TaSbO5 (Pm), +0.8% biaxial strain in the (100) plane by DFT (LDA) -> average electron effective mass 0.48 mₑ